Fe2AlB2 MAB phase by MACE-MPA-0 (machine-learned potential) → ΔE_f -0.43 eV atom⁻¹
Pb2ZnSnTe4 in R3m, No. 160 by AM05 → calculated energy band gap 0.00 eV
SrCo2SiGe in I4mm, No. 107 by DFT-LDA → DOS near E_F (about ±0.2 eV) 0.468 states/eV per atom
Pd2PtNi3 in R-3m, No. 166, with the lattice vectors of Co2PtNi3 by PBEsol+DMFT → largest screened d-shell local moment in the paramagnetic phase 0.326 μB, maximum instantaneous local moment of a d shell 1.040 μB, mass enhancement factor 1.773
Cd3HgZn6S10 in Pm by r²SCAN → V/N 21.9 Å³/atom
ScNb3C2P2 in P3m1, No. 156 by SG4 → DOS near E_F (about ±0.2 eV) 0.232 states/eV per atom
L12 VRh3, (111)-plane biaxial strain: +0.8% by CHGNet 0.3.0 (machine-learned potential) → energy difference ΔE with respect to the unstrained lattice 1.700 meV per atom, half-trace of the in-plane stress tensor (compression negative) 2.410 GPa
RuRh2In3 in I4/mmm, No. 139, (001)-plane biaxial strain: +2.25% by TM → DOS near E_F (about ±0.4 eV) 0.364 states/eV per atom